Computed values

Ta3Mo [Fm-3m] by r²SCAN -> bulk modulus 219 GPa
YInS₂ [C2] by r2SCAN+rVV10 -> density 4.29 g/cm³, energy above competing phases 75 meV/atom, cohesive energy 4.90 eV/atom
KRu₂S₂ [I4/mmm] by r²SCAN -> density 5.23 g/cm³, energy above competing phases 15 meV/atom, cohesive energy 4.55 eV/atom, states at Fermi level 0.26 per eV per atom
Na₅In₂Ga₃O₁₀ [P-1], (132) face by r2SCAN+rVV10 -> surface energy 0.9 J/m2
WC-type MoC by LDA -> volume 10 Å³/atom
Pr₂TeSe₂ [I-42d] by HSE (remark: 4f levels left out) -> computed least direct gap 1.87 eV
Lu2FeIr5B2 [P4/mbm], (110) surface by r²SCAN -> surface energy 2.4 J/m2
Hf₂In₄Sn [P4/mbm] by GGA-PBEsol -> density 9.79 g/cm³, energy above competing phases 2 meV/atom, states at Fermi level 0.42 per eV per atom